formula & symmetry & case & method & remark & average carrier speed at the Fermi level [×10⁵ m/s] \\
\hline
Si$_{2}$Y & P6/mmm & relaxed using the r2SCAN functional & PBEsol & the lattice has imaginary phonons at 295 K in one or more functionals & 7.63 \\